DFT results

transition-state theory on r2SCAN+rVV10 predicts that the reaction Hf(NEtMe)4 → HfC12H32N4(H)* (in which the surface's O-H bond parts, with what it took from the surface in brackets; Hf(NEtMe)4 = tetrakis(ethylmethylamido)hafnium) at a full inhibitor layer of trimethoxy(propyl)silane (bound by Si(nPr)(OMe)3 + H* → SiC5H13O2* + CH4O; 2.5 per nm²) on amorphous HfO2 with 6.7 OH per nm² (1.19 nm² cell, gas at 10 Pa) (remark: not checked against measurements; an unconfirmed saddle; one patch of a glass that a learned potential made; with estimated vibrations) has an E_a(from adsorbed state, 250 °C) in the Arrhenius rate law of 1.92 eV, a log10(ν / s⁻¹) of the reaction out of the adsorbed state at 250 °C of 9.4, a decadic logarithm of the rate coefficient in s⁻¹ for reaction out of the adsorbed state at 250 °C of -9.2 and a log10 of the forward turnover frequency in s⁻¹ at 250 °C, neglecting the reverse reaction of -19.5.
transition-state theory on rev-vdW-DF2//r2SCAN+rVV10 predicts that the reaction AlMe3 → C3H8Al* + H* (by C-H scission; AlMe3 = trimethylaluminium) at a full inhibitor layer of acetic acid (bound by AcOH → C2H3O2* + ½ H2; 7.4 per nm²), less one molecule per cell, on W (110), bare (supercell area 1.48 nm², p_gas = 10 Pa) (remark: not checked against measurements; the inhibitors move aside, over an unknown barrier; with estimated vibrations) has an E_a(from adsorbed state, 250 °C) in the Arrhenius rate law of 0.68 eV, a decadic logarithm of the rate coefficient in s⁻¹ for reaction out of the adsorbed state at 250 °C of 6.6, a log10 of the rate constant of the reverse reaction in s⁻¹ at 250 °C of 7.1 and a log10 of the reactive uptake coefficient at 250 °C of -12.6.
transition-state theory on optB88-vdW//r2SCAN+rVV10 gives the reaction SiH2(NEt2)2 → SiH(NEt2)2* + H* (SiH2(NEt2)2 = bis(diethylamino)silane) at a full inhibitor layer of (dimethylamino)trimethylsilane (bound by SiMe3(NMe2) → SiC5H14N* + ½ H2; 1.9 per nm²) on Ru (0001), bare (supercell area 1.57 nm², p_gas = 10 Pa) (remark: not checked against measurements; from a constrained structure, not a true saddle; the inhibitors move aside, over an unknown barrier; the rate leaves out the wait in a deeper state, so may be far too fast; the top may be a constrained point on the way into the layer; with estimated vibrations) an E_a(from adsorbed state, 250 °C) in the Arrhenius rate law of 0.44 eV, a decadic logarithm of the rate coefficient in s⁻¹ for reaction out of the adsorbed state at 250 °C of 7.8, a log10 of the rate constant of the reverse reaction in s⁻¹ at 250 °C of 1.0 and a log10 of the reactive uptake coefficient at 250 °C of -5.5.
transition-state theory on HSE06-D3(BJ)//r2SCAN+rVV10 predicts that the reaction O-H* + Ru(tmm)(CO)3 → O-Ru(CO)3(tmm·H)* (Ru(tmm)(CO)3 = tricarbonyl(trimethylenemethane)ruthenium) at a full inhibitor layer of butanethiol (bound by BuSH + OH* → C4H9S* + H2O; 3.1 per nm²) on a-Ta2O5 with a surface OH coverage of 4.7 per nm² (supercell area 1.27 nm², p_gas = 10 Pa) (remark: not checked against measurements; one patch of a glass that a learned potential made; the slab has a lower form; with estimated vibrations) has an E_a(from adsorbed state, 250 °C) in the Arrhenius rate law of 1.59 eV, a decadic logarithm of the rate coefficient in s⁻¹ for reaction out of the adsorbed state at 250 °C of -2.6, a log10 of the rate constant of the reverse reaction in s⁻¹ at 250 °C of -0.6 and a log10 of the forward turnover frequency in s⁻¹ at 250 °C, neglecting the reverse reaction of -10.6.
transition-state theory on rev-vdW-DF2//r2SCAN+rVV10 gives the reaction PCl3 → PCl2* + Cl* (opening one of the surface's Si-O bonds) on amorphous SiO2 after drying, with exposed, strained Si and a free OH coverage of 1.4 per nm² (supercell area 1.45 nm², p_gas = 10 Pa) (remark: this method missed its lab check on sticking probabilities; one patch of a glass that a learned potential made; the slab has a lower form) an E_a(from adsorbed state, 250 °C) in the Arrhenius rate law of 0.50 eV, a decadic logarithm of the rate coefficient in s⁻¹ for reaction out of the adsorbed state at 250 °C of 6.6, a log10 of the rate constant of the reverse reaction in s⁻¹ at 250 °C of -0.2 and a log10 of the forward turnover frequency in s⁻¹ at 250 °C, neglecting the reverse reaction of -1.1.
transition-state theory on r2SCAN+rVV10 predicts that the reaction [C6H5N]H* + ZnEt2 → [C6H5N]ZnEt* + C2H6 (ZnEt2 = diethylzinc) at a full inhibitor layer of aniline (bound by aniline → C6H6N* + ½ H2; 2.6 per nm²) on bare Mo(110) (1.54 nm² cell, gas at 10 Pa) (remark: not checked against measurements; with estimated vibrations) has an E_a(from adsorbed state, 250 °C) in the Arrhenius rate law of 1.24 eV, a log10(ν / s⁻¹) of the reaction out of the adsorbed state at 250 °C of 13.2, a decadic logarithm of the rate coefficient in s⁻¹ for reaction out of the adsorbed state at 250 °C of 1.2, a log10 of the rate constant of the reverse reaction in s⁻¹ at 250 °C of -6.2, an E_A (Arrhenius) for volatile product desorption at 250 °C of 0.33 eV and a base-10 logarithm of the Arrhenius A factor for release of the gaseous product from the surface, in s⁻¹, at 250 °C of 13.5.
transition-state theory on HSE06-D3(BJ)//r2SCAN+rVV10 gives the reaction N-H* + HfCl4 → N-HfCl3* + HCl at a full inhibitor layer of dichlorodimethylsilane (bound by SiMe2Cl2 + H* → SiC2H6Cl* + HCl; 2.6 per nm²), less one molecule per cell, on a-Si3N4 with 4.3 NH2/nm² and 4.3 NH/nm² (supercell area 1.16 nm², p_gas = 10 Pa) (remark: not checked against measurements; from a constrained structure, not a true saddle; its edge-sharing tetrahedra may be unusually reactive; one patch of a glass that a learned potential made; the products lie above the transition state; the slab has a lower form; with estimated vibrations) an E_a(from adsorbed state, 250 °C) in the Arrhenius rate law of 1.16 eV, a decadic logarithm of the rate coefficient in s⁻¹ for reaction out of the adsorbed state at 250 °C of 1.9 and a log10 of the reactive uptake coefficient at 250 °C of 0.0.
transition-state theory on HSE06-D3(BJ)//r2SCAN+rVV10 predicts that the reaction [C4H9O3P]H* + HfCl4 → [C4H9O3P]HfCl3* + HCl at a full inhibitor layer of butylphosphonic acid (bound by BuPO3H2 + OH* → PC4H10O3* + H2O; 5.4 per nm²) on a-Al2O3 with a surface OH coverage of 7.2 per nm² (supercell area 1.11 nm², p_gas = 10 Pa) (remark: not checked against measurements; from a constrained structure, not a true saddle; one patch of a glass that a learned potential made; the reference layer relaxed to a lower form; the slab has a lower form; the top may be a constrained point on the way into the layer; with estimated vibrations) has an E_a(from adsorbed state, 250 °C) in the Arrhenius rate law of 0.79 eV, a decadic logarithm of the rate coefficient in s⁻¹ for reaction out of the adsorbed state at 250 °C of 4.9 and a log10 of the reactive uptake coefficient at 250 °C of -8.0.
transition-state theory on rev-vdW-DF2//r2SCAN+rVV10 gives the reaction Si-H* + MoO2Cl2 → Si-(MoO2Cl2·H)* on hydrogen-terminated silicon (110) surface with one H atom on each topmost Si (supercell area 1.25 nm², p_gas = 10 Pa) (remark: this method missed its lab check on sticking probabilities; with estimated vibrations) an E_a(from adsorbed state, 250 °C) in the Arrhenius rate law of 0.79 eV, a decadic logarithm of the rate coefficient in s⁻¹ for reaction out of the adsorbed state at 250 °C of 4.2, a log10 of the rate constant of the reverse reaction in s⁻¹ at 250 °C of 3.7 and a log10 of the forward turnover frequency in s⁻¹ at 250 °C, neglecting the reverse reaction of -5.8.
transition-state theory on r2SCAN+rVV10 gives the reaction O-H* + SiMe3(NMe2) → O-SiMe3* + HNMe2 (SiMe3(NMe2) = (dimethylamino)trimethylsilane) on TiN(111) ending in a complete oxygen layer at the would-be nitrogen sites, with every third O atom bonded to H (supercell area 0.93 nm², p_gas = 10 Pa) (remark: this method missed its lab check on sticking probabilities; a higher saddle may lie on the way) an E_a(from adsorbed state, 250 °C) in the Arrhenius rate law of 1.56 eV, a log10(ν / s⁻¹) of the reaction out of the adsorbed state at 250 °C of 9.9, a decadic logarithm of the rate coefficient in s⁻¹ for reaction out of the adsorbed state at 250 °C of -5.1, a log10 of the rate constant of the reverse reaction in s⁻¹ at 250 °C of -2.7 and a log10 of the reactive uptake coefficient at 250 °C of -12.4.
transition-state theory on rev-vdW-DF2//r2SCAN+rVV10 predicts that the reaction O-H* + Hf(OiPr)4 → O-Hf(OiPr)3* + iPrOH (Hf(OiPr)4 = tetraisopropoxohafnium) on wurtzite CoO(0001) with 5.7 bridging OH per nm² (a model of cobalt's native oxide) (1.40 nm² cell, gas at 10 Pa) (remark: this method missed its lab check on sticking probabilities; includes a rearrangement of the surface; this method nearly closes the oxide's gap) has an E_a(from adsorbed state, 250 °C) in the Arrhenius rate law of 0.34 eV and a decadic logarithm of the rate coefficient in s⁻¹ for reaction out of the adsorbed state at 250 °C of 9.8.
transition-state theory on r2SCAN+rVV10 gives the reaction O-H* + MoO2Cl2 → O-MoO2Cl* + HCl at a full inhibitor layer of 3-hexyne (bound by hexyne + H* → C6H11*; 2.7 per nm²) on amorphous MoO3 with 4.1 OH per nm² (a model of molybdenum's native oxide) (1.46 nm² cell, gas at 10 Pa) (remark: not checked against measurements; from a constrained structure, not a true saddle; one patch of a glass that a learned potential made; the products lie above the transition state; with estimated vibrations) an E_a(from adsorbed state, 400 °C) in the Arrhenius rate law of 0.86 eV, a log10(ν / s⁻¹) of the reaction out of the adsorbed state at 400 °C of 13.2, a decadic logarithm of the rate coefficient in s⁻¹ for reaction out of the adsorbed state at 400 °C of 6.8 and a log10 of the reactive uptake coefficient at 400 °C of -6.3.